Simulation summary

We ran r²SCAN on the (001) lithium nickel oxide surface (I41/amd) (6.2 Å thick) and found that its vacuum work function is 5.0 eV. We ran PBEsol on the (100) surface of TiGeSi (Fdd2) (7.3 Å film) and found that its vacuum work function is 4.0 eV. We ran r²SCAN on the (100) ThRh2Si2 surface (I4/mmm) (4.1 Å thick) and found that its vacuum work function is 4.4 eV. We ran PBEsol on the (10-10) NiAs-type PtSn surface (3.6 Å thick) and found that its vacuum work function is 4.5 eV. When the (010) W3Ag2 surface (Fmmm) (8.9 Å thick) is calculated with AM05, the vacuum work function is 4.4 eV. When a sheet of WTiTe2Se2 is calculated with PBEsol, the vacuum work function is 4.9 eV. When the (111) trinickel silicide surface (Pm-3m) (6.0 Å thick) is calculated with PBEsol, the vacuum work function is 5.0 eV. We ran LDA on the (010) surface of TiMoCo (Ima2) (8.8 Å film) and found that its vacuum work function is 3.4 eV. When the (001) surface of ZrGe2 (Cmcm) (9.4 Å film) is calculated with PBE, the vacuum work function is 4.1 eV. We ran rev-vdW-DF2 on a nanosheet of Fe2PCl (P4mm) (1 monolayer) (remark: doubtful) and found that its vacuum work function is 5.7 eV. We ran r²SCAN on the (11-20) bismuth-I surface (11.5 Å thick) and found that its vacuum work function is 4.3 eV. In experiments on Bi (A7, R-3m), the work function is 4.36 eV (photoelectric). We ran optB86b-vdW on the (001) strontium disilicide surface (P4332) (4.9 Å thick) and found that its vacuum work function is 3.5 eV.